Computed values

| Formula | Space group | Functional | Result |
|---|---|---|---|
| Sb2OSe2 | Cmc21 | HSE06 | calculated E_g 0.84 eV |
| IrAg2F7 | C2/c | r²SCAN with spin–orbit coupling | r2SCAN+SOC band gap 1.19 eV |